First-principles data

[DFT-PBEsol] Sn2SbTeSe3 (C2): calculated band-gap energy = 0.00 eV
[PBEsol+D3] ordered Mg0.4Cd0.6S0.6Se0.4 (R3m): calculated band-gap energy = 1.04 eV
[r2SCAN+D3(BJ)-ATM] CrB-type YSi: calculated band-gap energy = 0.00 eV; vs experimental value: band gap = 0 eV (metallic, no gap)
[DFT-r2SCAN] Ca2IrPdZn (Imm2), (100) surface, 6.2 Å film: calculated band-gap energy = 0.00 eV
[DFT-HSE06] YScGe2 (Pmc2_1), (010) slab, film 16.7 angstroms in thickness: calculated band-gap energy = 0.00 eV
[HISS] Hf3C2 (R-3m): calculated band-gap energy = 0.00 eV
[vdW-DF3-opt2] BaSrNiH4 (Cmcm): calculated band-gap energy = 0.69 eV
[DFT-HSE06] MgYRh2Sn2 (C2/m): calculated band-gap energy = 0.00 eV
[DFT-HSE06] UGe3 (Pm-3m), (111) slab, film 4.8 angstroms in thickness: calculated band-gap energy = 0.00 eV; vs experimental value: bulk UGe3 (Pm-3m): band gap = 0 eV (a metal, no gap)
[HSE12] KCNSe (P2_1/c): calculated band-gap energy = 5.04 eV
[GW (G0W0@PBEsol)] plattnerite (PbO2), (110) slab, film 7.1 angstroms in thickness: calculated band-gap energy = 1.12 eV; vs experimental value: bulk PbO2 (β, P42/mnm): optical gap = 1.7 eV
[DFT-HSE06] Pd8Zn2Sb (C2/m), (110) slab, film 11.6 angstroms in thickness: calculated band-gap energy = 0.00 eV